The initial uptake of isopropoxodimethylaluminium after the inhibitor aniline (100 Pa; a full layer wherever it stays) on bare Ru(0001) vs. a-Al$_{2}$O$_{3}$ (7.2 OH/nm²) (10 Pa precursor partial pressure) was studied in transition-state theory on r2SCAN+rVV10 (no better than guessing on published processes) (remark: this method missed its lab check on sticking probabilities; first steps on ideal surfaces, not a film's selectivity; one patch of a glass that a learned potential made; the slab has a lower form; this approach missed its lab check on selectivity; uptake on Ru(0001) may be too high), where its log10 of the uptake rate ratio of Ru(0001) to Al$_{2}$O$_{3}$ at 150 °C equals 0.0.